Calculated properties

According to HSE06-D3(BJ)//r2SCAN+rVV10, the etch step *HfBr2 + HBr(g) → *HfBr2-Br + H (on 1 O), where Br is shared with Hf (HBr splitting its H-Br bond; once the site has reacted with 2 HBr) on clean (001) facet of m-HfO₂ (1.06 nm² cell) (remark: not checked against measurements; the surface is metastable, as it has a lower form) has an E_ads of the reactant prior to reaction (more negative = stronger binding) of -0.39 eV.
At the rev-vdW-DF2//r2SCAN+rVV10 level, the reaction SiHMe3 → SiMe3* + H* (dissociative adsorption) on bare Al(111) surface (1.10 nm² cell) (remark: not checked against measurements) shows an adsorption energy before reaction, E(adsorbed) − E(separated) of -0.40 eV and a product energy referenced to the separated reactants of 0.03 eV.